When Be9Mg2Ga (P-62m) is calculated with DFT-LDA (remark: doubtful: it includes the strain energy of another functional's geometry), the mixing enthalpy with respect to P-6m2 Be3Mg and P-6m2 Be3Ga is -58.05 meV/atom.